PET-OMat-S (machine-learned potential) gives Al6Te5Se3 [Pm] (remark: doubtful: it includes the strain energy of another functional's geometry) a ΔH_mix relative to Al3Se4 (R-3m) and Al3Te4 (R-3m) of 21.65 meV/atom.